GaN(0001) surface with hydrogen adatoms, neutral C atom on N's site, three-quarters of the surface atoms H-terminated, A = 1.05 nm² per cell; rev-vdW-DF2//r²SCAN+rVV10 (remark: r2SCAN+rVV10 missed its lab check; the polar slab has an unscreened field); subsurface segregation energy from layer 6 to layer 2, negative if favored: -0.24 eV; segregation energy to the 4th atomic layer from the 6th (negative = energetically favored): -0.09 eV